{"formula": "tetragonal VNi4Pt3", "sg": "I4/mmm", "xc": "r2SCAN", "Ni quadrupolar coupling constant CQ (absolute value) [MHz]": 5.21, "highest Ni NQR frequency [MHz]": 2.95}